With r2SCAN+rVV10, we obtain for Fm-3m Pt (110) on an I4$_1$/a CaWO$_4$ (101) substrate, coincidence cell 4 a minimum atom–atom distance between film and substrate of 2.11 angstrom and an interface dipole Δ of 1.62 eV. With r2SCAN+rVV10, we obtain for Pnma HfSi(110) on Pmc21 AlGaN2(010) [wurtzite (10-10)], fit 2 a minimum atom–atom distance between film and substrate of 1.88 angstrom and an interface dipole Δ of -0.589 eV.